orthorhombic Ge$_4$Mn$_4$Sc$_3$ (Immm) was studied in r2SCAN meta-GGA (remark: metallic, and in good metals electrons carry most of the heat), where its bulk over shear modulus equals 1.59, its longitudinal sound speed equals 5.43 km/s, its transverse sound speed equals 3.17 km/s, its mean sound speed equals 3.52 km/s, its Debye temperature equals 407 K and its minimum lattice thermal conductivity equals 0.99 W/(m K).
Within r²SCAN+rVV10, monoclinic molybdenum ditelluride (C2/m) (remark: metallic, and in good metals electrons carry most of the heat) is found to have a bulk over shear modulus of 2.03, a longitudinal sound speed of 2.92 km/s, a transverse sound speed of 1.60 km/s, a mean sound speed of 1.78 km/s, a Debye temperature of 178 K and a minimum lattice thermal conductivity of 0.39 W/(m K).